CsCl-type FeRh / r²SCAN / magnetic moment per atom 2.2 μB/atom; vs experiment: saturation moment per atom 1.85 μB (CsCl-type, polycrystal, 52.0 at.% Rh; high-temperature ferromagnetic phase, extrapolated to 0 K, magnetization)
Y$_{5}$Ir$_{4}$Ag (space group P4/mmm) / r²SCAN / position of the reflectivity dip 400 nm / R at the reflectance dip 32 %
Ca$_{6}$Ag$_{2}$P (space group P2$_{1}$/c) / r²SCAN / Ag-site V$_{zz}$ 5.71 ×10²¹ V/m² / silver electric field gradient (EFG) asymmetry parameter 0.43 / P-site V$_{zz}$ 0.40 ×10²¹ V/m² / phosphorus electric field gradient (EFG) asymmetry parameter 0.99
La$_{5}$Nb$_{2}$O$_{12}$ (space group C2/m) / r²SCAN / ratio of bulk to shear moduli (K/G) 2.53 / v$_{l}$ 6.00 km s⁻¹ / sound velocity v$_{T}$ (shear mode) 3.05 km s⁻¹ / average elastic wave velocity v$_{m}$ 3.42 km s⁻¹ / Debye temperature (Θ$_{D}$) 407 K / theoretical minimum κ$_{L}$ 1.1 W/(m·K)
YMgSn (space group I4/mmm), tin-119 Mössbauer spectra / r²SCAN / Sn isomer shift δ (vs. CaSnO$_{3}$ or SnO$_{2}$) 1.83 mm/s / Sn quadrupole splitting -0.54 mm/s / Sn-site V$_{zz}$ 6.48 ×10²¹ V/m² / tin electric field gradient (EFG) asymmetry parameter 0.00
AcAsO (space group Cmcm) / r²SCAN / Ac 6d partial density of states at the Fermi level per eV per Ac atom 0.058 / Ac 5f partial density of states at the Fermi level per eV per Ac atom 0.039 / As 4s partial density of states at the Fermi level per eV per As atom 0.020 / As 4p partial density of states at the Fermi level per eV per As atom 0.36 / O 2p partial density of states at the Fermi level per eV per O atom 0.023
Y$_{2}$Sc$_{3}$Ni$_{2}$ (space group C2/m) / r²SCAN / Y 4d partial density of states at the Fermi level per eV per Y atom 1.25 / Sc 3d partial density of states at the Fermi level per eV per Sc atom 0.97 / Ni 3d partial density of states at the Fermi level per eV per Ni atom 0.28
Nb2PdAu (space group P4/mmm) / r²SCAN / optical reflectivity R at 450 nm 48 % / optical reflectivity R at 550 nm 57 % / optical reflectivity R at 633 nm 68 % / optical reflectivity R at 650 nm 69 %
TlCoHfS$_{3}$ (space group P2$_{1}$/m) / r²SCAN / sulfur 3p occupation number per atom 4.7 / DOS-weighted average of E − E$_{VBM}$ over occupied S 3p states -3.82 eV
BaPd$_{2}$Sb$_{2}$ (space group P2$_{1}$/m) / r2SCAN+rVV10 / CIE L* 72 / a* 9 / CIE 1976 b* coordinate 22 / CIELAB chroma 24
HfRh$_{5}$Ge (space group P4/mmm) / r²SCAN / germanium 4p occupation number per atom 2.8 / mean energy of the filled germanium 4p states measured from the Fermi level -3.89 eV
Sc4RhGa3 (space group Pmm2) / r²SCAN / calculated E$_{gap}$ 0.0 eV
Na$_{3}$InS$_{3}$ (space group C2/c) / r2SCAN+rVV10 / K$_{0}$ 29 GPa
Zr2CuAl2 (space group C2/m) / r²SCAN / NN Cu–Al separation 2.39 Å / NN Zr–Al separation 2.80 Å
Ba$_{5}$Si$_{8}$O$_{21}$ (space group C2/c) / r2SCAN+SOC / spin splitting ΔE$_{VB}$ 0.00 meV / spin-splitting parameter α of the valence band 0.00 eV Å / spin-orbit-induced spin splitting in the conduction band 0.00 meV / k-linear conduction-band spin-splitting coefficient 0.00 eV Å
TaZn$_{12}$ (space group I4/mmm) / r²SCAN / mean atomic volume 14 Å³ per atom